Calculated properties

Crystal  Symmetry  Case  Theory  Remark  Result
rhombohedral LaAlO3  -  point defect Y_Al  r2SCAN with HSE06 band edges  -  highest stable charge state 1 e; lowest stable defect charge state 0.00 e
bimolecular oxidative-addition reaction between RhCl(CO)2(g) and H2S(g) producing RhH(SH)Cl(CO)2(g)  -  -  CCSD(T)//ωB97X-D3(BJ)  the same calculation in ωB97M-V missed its lab check on activation energies; its basis overbinds saddles with such heavy atoms, so the barrier is probably too low  singlet TS enthalpy relative to isolated reactants (T = 298 K) -36.8 kJ/mol
bixbyite In2O3  Ia-3  N on O's site next to interstitial H, net spin 1 μB at charge +1 and 0 μB at charge 0, in a metastable form at charge +1  DFT-HSE06  one charge is never the lowest (negative U); the host also self-traps holes; such energies were too low in their lab check  vertical photoluminescence energy for hole capture at charge 0 0.07 eV; vertical absorption energy for exciting a valence band electron to the defect at charge +1 1.77 eV
CoSi2  Fm-3m  cleavage fracture on a (111) plane decorated with Cr_Co substitutional defects, CaF2-type structure, coverage 2.05 Cr nm⁻² or 1 per 4 2D primitive cells, neutral supercell, fracture between atomic layers separated by 1.53 Å, both surfaces Si-terminated, reference with Cr already in the crystal  DFT-r2SCAN  -  q_Bader(Cr) 0.15 e; nearest Cr–Si separation 2.393 angstrom; Cr site moment, m(Cr) 1.83 μ_B; expansion perpendicular to the sheet 0.07 angstrom
Al2O3/cation-terminated In0.5Ga0.5As(001)  -  O atom (bonded to 1 Ga at 1.83 Å, 1 Al at 1.86 Å and 1 In at 2.24 Å; 1.8 Å from the defect's centre; 0.4 Å into the amorphous Al2O3 from the interface) at a Ga dangling bond (backed by two As and one O) (charge +1; 0.8 Å into the In0.5Ga0.5As from the interface) in a stack  r2SCAN ΔSCF on HSE06 geometries  atoms' shifts narrowly missed their lab check; one small model of the interface; the alloy is an ordered stand-in  change in the same atom's O 1s binding energy on introducing the defect 0.57 eV
clean (-111) facet of m-ZrO2  -  band of the antisymmetric deformation of CH3 bonded to N (mixed with the umbrella of CH3 bonded to N; the higher in wavenumber of 2 such; 2 modes per cell) at the reacting site after the step SiMe3(NMe2) → SiMe3* + NMe2*, in-plane cell area of 1.3 nm²  DFT-PBEsol  not checked against measurements; the product may have lower forms; rough, from few k-points  total in-plane IR intensity per cell (both components added) 13 km/mol
bare, distorted (100) surface of cubic TaN  -  C atom (bonded to H, 2 C and Mg; one of 4 alike) of intact adsorbed MgCp2, surface coverage 0.65 nm⁻²  RPBE ΔSCF on r2SCAN+rVV10 geometries  not checked against measurements; the thin slab distorts; the surface is metastable, as it has a lower form; partly dissociated, with a bond stretched by over 18%; the slab is probably too thin, so it may be 0.4 eV off  core-level C 1s binding-energy shift (relative to C bonded to H, 2 C and Mg in gaseous MgCp2, after adding the adsorbate-free surface's work function) -1.58 eV
reaction Al(Me-amd)I* → Al(Me-amd)* + I* on Al/Cu-terminated θ-CuAl2(101)  -  Me-amd: N,N'-dimethylacetamidinate  optB88-vdW//rev-vdW-DF2  this method puts whole depositions too far uphill  energy change of the surface reaction, each species adsorbed on its own 0.01 eV